Simulation summary

Ti-Ta-W-Mo compound Ti2TaW2Mo4 (C2/m)
functional: EAM (force field)
frequency of the lowest Γ-point optical mode (negative values denote imaginary frequencies): 100.6 1/cm

BaAgSi (barium silver silicide) (P6_3/mmc)
functional: DFT-PBEsol
frequency of the lowest Γ-point optical mode (negative values denote imaginary frequencies): 59.89 1/cm

Hf2Ti4In3 (C2/m)
functional: DFT-PBEsol
frequency of the lowest Γ-point optical mode (negative values denote imaginary frequencies): 56.34 1/cm

CaPd2GaGe (P4/nmm)
functional: DFT-PBEsol
frequency of the lowest Γ-point optical mode (negative values denote imaginary frequencies): 55.98 1/cm

Zr6GeBi2 (P-62m)
functional: DFT-PBEsol
frequency of the lowest Γ-point optical mode (negative values denote imaginary frequencies): 74.01 1/cm

Ta-Pd compound Ta4Pd (Fmmm)
functional: DFT-PBEsol
frequency of the lowest Γ-point optical mode (negative values denote imaginary frequencies): 42.40 1/cm

Cs2RbI3 (cesium rubidium iodide) (Immm)
functional: DFT-PBEsol
frequency of the lowest Γ-point optical mode (negative values denote imaginary frequencies): 29.72 1/cm
relative permittivity εr (electronic contribution, averaged over directions): 2.876
directionally averaged long-wavelength refractive index: 1.696

Sc5AuAl4 (P4/mmm)
functional: PET-OMAD-S (machine-learned potential)
frequency of the lowest Γ-point optical mode (negative values denote imaginary frequencies): 66.96 1/cm

ScRhSi3 (scandium rhodium silicide) (Cmmm)
functional: DFT-PBEsol
frequency of the lowest Γ-point optical mode (negative values denote imaginary frequencies): 77.55 1/cm

Fe-Ir-Ga compound FeIrGa (P-62m)
functional: DFT-r2SCAN
frequency of the lowest Γ-point optical mode (negative values denote imaginary frequencies): 73.81 1/cm

MgMnZn6 (Amm2)
functional: DFT-PBEsol
frequency of the lowest Γ-point optical mode (negative values denote imaginary frequencies): -51.57 1/cm

Y2SSeH2 (P-3m1)
functional: PET-OMAD-S (machine-learned potential)
frequency of the lowest Γ-point optical mode (negative values denote imaginary frequencies): 129.9 1/cm

AgGe2As3 (Cc)
functional: DFT-PBEsol
frequency of the lowest Γ-point optical mode (negative values denote imaginary frequencies): 35.13 1/cm

MgHgO2 (C2/c)
functional: MACE-MPA-0 (machine-learned potential)
frequency of the lowest Γ-point optical mode (negative values denote imaginary frequencies): 45.77 1/cm

CdSr2PAs (Cmc2_1)
functional: PET-MAD-S 1.6+D3(BJ) (machine-learned potential)
frequency of the lowest Γ-point optical mode (negative values denote imaginary frequencies): 70.45 1/cm

Sc2Ti2Ge2N (I4/mmm)
functional: DFT-PBEsol
frequency of the lowest Γ-point optical mode (negative values denote imaginary frequencies): 122.8 1/cm

NiS6F2 (C2/m)
functional: rVV10
remark: not the ground state
frequency of the lowest Γ-point optical mode (negative values denote imaginary frequencies): 33.68 1/cm

CsRbIn2O2 (cesium rubidium indium oxide) (Cm)
functional: DFT (LDA)
frequency of the lowest Γ-point optical mode (negative values denote imaginary frequencies): 55.91 1/cm

Ti6CN2 (P4_2/mnm)
functional: DFT-PBEsol
frequency of the lowest Γ-point optical mode (negative values denote imaginary frequencies): 96.90 1/cm

Mg2Zn3SSe4 (Imm2)
functional: DFT-PBEsol
frequency of the lowest Γ-point optical mode (negative values denote imaginary frequencies): 50.17 1/cm

Pd-Cu-Al compound Pd2CuAl3 (P4/mmm)
functional: DFT-PBEsol
frequency of the lowest Γ-point optical mode (negative values denote imaginary frequencies): 90.07 1/cm

Nb-Mo compound Nb5Mo3 (P4/mmm)
functional: SevenNet-0 (machine-learned potential)
frequency of the lowest Γ-point optical mode (negative values denote imaginary frequencies): 48.38 1/cm

Ca3LaGe2 (calcium lanthanum germanide) (Pmc2_1)
functional: PET-MAD-S 1.6 (machine-learned potential)
frequency of the lowest Γ-point optical mode (negative values denote imaginary frequencies): 59.21 1/cm

Ti-Mo compound TiMo6 (Fmmm)
functional: EAM (force field)
frequency of the lowest Γ-point optical mode (negative values denote imaginary frequencies): 60.07 1/cm

Y-Rh-Au compound Y4Rh2Au (R-3m)
functional: PET-MAD-S 1.6 (machine-learned potential)
frequency of the lowest Γ-point optical mode (negative values denote imaginary frequencies): 72.86 1/cm

InGa4As5 (indium gallium arsenide) (I-4m2)
functional: DFT-PBEsol
frequency of the lowest Γ-point optical mode (negative values denote imaginary frequencies): 47.55 1/cm

RhSbSe4 (C2/m)
functional: PET-MAD-S 1.6+D3(BJ) (machine-learned potential)
frequency of the lowest Γ-point optical mode (negative values denote imaginary frequencies): 86.64 1/cm

Ni5Si (Cmmm)
functional: PET-OMat-S (machine-learned potential)
frequency of the lowest Γ-point optical mode (negative values denote imaginary frequencies): 175.7 1/cm

CaPdGe (calcium palladium germanide) (P2_1/c)
functional: DFT-PBEsol
frequency of the lowest Γ-point optical mode (negative values denote imaginary frequencies): 53.93 1/cm

lacunar spinel V4GeSe8 (F-43m)
functional: PET-OMat-S (machine-learned potential)
frequency of the lowest Γ-point optical mode (negative values denote imaginary frequencies): 67.70 1/cm

Ir3Co4 (P-1)
functional: DFT-PBEsol
frequency of the lowest Γ-point optical mode (negative values denote imaginary frequencies): 108.3 1/cm

Nb-Pd compound NbPd (C2/m)
functional: DFT-PBEsol
frequency of the lowest Γ-point optical mode (negative values denote imaginary frequencies): 111.7 1/cm